Computed values

compound, case, theory, remark, result
amorphous oxide with a metal composition of In:Ga:Zn = 1:4:1, "Ga atom (bonded to 5 O; to 4 O without the defect; 3.46 Å from the defect) at an O vacancy (charge +2; the missing O was bonded to 1 In and 2 Ga; nearest metals In at 1.8 Å, Ga at 2.2 Å, Ga at 2.5 Å, In at 3.2 Å and Ga at 3.5 Å)", HSE06 on r2SCAN geometries, such values missed their lab check; a learned potential made the glass; includes a lasting rearrangement of the glass, ⁷¹Ga quadrupole coupling C_Q (eQV_zz/h) 22.5 MHz
amorphous oxide of Ga and Zn in the atomic ratio 1:1, "Ga atom (bonded to 4 O; 2.16 Å from the defect) at an O vacancy (charge +2; the missing O was bonded to 2 Ga and 1 Zn; nearest metals Zn at 1.6 Å, Ga at 2.2 Å, Ga at 2.6 Å, Zn at 3.2 Å and Ga at 3.3 Å)", r²SCAN, such values missed their lab check; a learned potential made the glass; includes a lasting rearrangement of the glass, ⁷¹Ga quadrupole coupling C_Q (eQV_zz/h) 21.0 MHz; asymmetry parameter of the nuclear quadrupole interaction 0.35
amorphous oxide of Ga and Zn in the atomic ratio 2:1, "Ga atom (bonded to 4 O at 1.82 to 1.87 Å), defect-free quenched configuration #8", LAK on r2SCAN geometries, such values missed their lab check; a learned potential made the glass, ⁷¹Ga quadrupole coupling C_Q (eQV_zz/h) -14.5 MHz
amorphous In-Ga-Zn oxide (In:Ga:Zn = 2:3:1), "Ga atom (bonded to 5 O; 2.68 Å from the defect) at interstitial H (charge -1; as a hydroxyl; nearest metals Zn at 2.4 Å, In at 2.5 Å, In at 2.5 Å, Ga at 2.7 Å and Ga at 2.7 Å)", r²SCAN, "such values missed their lab check; a learned potential made the glass; metals trap two of the electrons, and in HSE06 such forms are almost never as stable as charge +1", ⁷¹Ga quadrupole coupling C_Q (eQV_zz/h) 19.5 MHz; asymmetry parameter of the nuclear quadrupole interaction 0.46
amorphous Ga-Zn oxide (Ga:Zn = 5:1), "Ga atom (bonded to 4 O at 1.82 to 1.87 Å) (the higher in coupling of 2 such), defect-free, quenched sample 5", LAK on r2SCAN geometries, such values missed their lab check; a learned potential made the glass, ⁷¹Ga quadrupole coupling C_Q (eQV_zz/h) 20.1 MHz
amorphous In-Ga-Zn oxide (In:Ga:Zn = 2:1:1), "Ga atom (bonded to 4 O at 1.85 to 1.92 Å), defect-free, quenched sample 8", LAK on r2SCAN geometries, such values missed their lab check; a learned potential made the glass, ⁷¹Ga quadrupole coupling C_Q (eQV_zz/h) -16.4 MHz
amorphous oxide of In and Ga in the atomic ratio 3:1, "Ga atom (neighbours O at 1.89, 1.90, 1.92, 2.10 and 2.19 Å; H at 1.88 Å; nearest metal Ga at 3.03 Å; 1.88 Å from the defect) at an O vacancy holding one H (charge -1; as H on metal; the missing O was bonded to 3 In and 1 Ga; nearest metals In at 1.9 Å, In at 2.0 Å, Ga at 2.1 Å, In at 2.7 Å and Ga at 3.7 Å)", LAK on r2SCAN geometries, "such values missed their lab check; a learned potential made the glass; it may ionize in a larger cell; metals trap two of the electrons, and in HSE06 such forms are almost never as stable as charge +1", ⁷¹Ga quadrupole coupling C_Q (eQV_zz/h) 13.6 MHz; asymmetry parameter of the nuclear quadrupole interaction 0.70
amorphous oxide with a metal composition of In:Ga:Zn = 1:2:1, "Ga atom (bonded to 4 O; 3.47 Å from the defect) at an O vacancy holding one H (charge -1; as H on metal; the missing O was bonded to 1 In and 2 Ga; nearest metals Ga at 1.7 Å, Ga at 2.1 Å, Ga at 2.5 Å, In at 3.2 Å and In at 3.4 Å)", LAK on r2SCAN geometries, "such values missed their lab check; a learned potential made the glass; metals trap two of the electrons, and in HSE06 such forms are almost never as stable as charge +1; includes a lasting rearrangement of the glass", ⁷¹Ga quadrupole coupling C_Q (eQV_zz/h) 17.4 MHz